DFT-r2SCAN run on L12 FeNi3 (Pm-3m), biaxially strained by +4.5% in the (111) plane finished: density of states within about 0.2 eV of the Fermi level = 0.589 states/eV per atom, spin polarisation near the Fermi level = -56.20 %, largest spin moment on one atom = 3.248 μB, energy relative to the unstrained cell = 53.83 meV/atom, mean in-plane stress, positive in tension = 15.80 GPa; vs experimental value: unstrained FeNi3 (Cu3Au type, Pm-3m): ordered moment = 2.99 μB (for Fe, ordered state)
DFT-PBEsol run on PtNiTa (C2/m), pressurized to 3 GPa finished: theoretical band gap = 0.00 eV
TPSS run on Sc2InGaO6 (R3), R3 order with 33% unlike pairs (remark: doubtful: it includes the strain energy of another functional's geometry) finished: energy relative to the R-3 order with 67% unlike pairs = -5.618 meV/atom
DFT-PBEsol run on Sc2SrS3O (Cmc2_1) finished: volume = 18.9 Å³/atom
DFT-HSE06 run on ordered KLi2Sb0.5As0.5 (Pmm2), biaxially strained by +0.75% in the (001) plane finished: volume = 25.6 Å³/atom
evGW0@r²SCAN run on ordered Na0.5Li0.5VSe1.5S0.5 (C2/m), biaxially strained by +1.5% in the (001) plane finished: theoretical band gap = 0.81 eV
evGW@r²SCAN run on NbCuO3 (P2_1/c), biaxially strained by -1% in the (001) plane finished: onset of strong absorption (10 per μm) = 2.164 eV, reflectance at 589 nm = 30.47 %, refractive index at 589 nm = 3.417, extinction coefficient at 589 nm = 0.385, refractive index at 193 nm = 2.555, extinction coefficient at 193 nm = 1.185
DFT-PBEsol run on Al3InBSb5 (R3m) finished: volume = 28.1 Å³/atom
DFT-r2SCAN run on GaPd8Co2 (C2/m) finished: net moment = 0.52 μB/atom
DFT-PBEsol run on Cu2Ag2O3 (I4_1/amd), pressurized to 3 GPa (remark: doubtful) finished: density of states within about 0.4 eV of the Fermi level = 0.422 states/eV per atom, largest spin moment on one atom = 0.136 μB
rMS-RPBEl run on ordered VS0.8Se1.2 (P3m1), uniaxial strain ∥ [1-100]: -3.6%, transverse dimensions constant finished: theoretical band gap = 0.00 eV
DFT-PBEsol run on U3O8 (P-62m), started as Amm2 finished: net moment = 0.18 μB/atom
SOGGA11 run on ZnNi2Mn (R-3m) (remark: not the ground state) finished: net moment = 0.00 μB/atom
evGW@r²SCAN run on ZnGeO3 (R-3) finished: theoretical band gap = 4.35 eV
DFT-HSE06 run on Pb3Zn2S3Se2 (R-3m) finished: onset of strong absorption (10 per μm) = 2.008 eV, reflectance at 589 nm = 43.89 %, refractive index at 589 nm = 4.813, extinction coefficient at 589 nm = 0.722, refractive index at 193 nm = 1.136, extinction coefficient at 193 nm = 1.928
MACE-MPA-0 (machine-learned potential) run on AlMn (P4/mmm), -1.5% uniaxial strain parallel to [001] finished: energy relative to the unstrained cell = 0.988 meV/atom, uniaxial stress, positive in tension = -1.522 GPa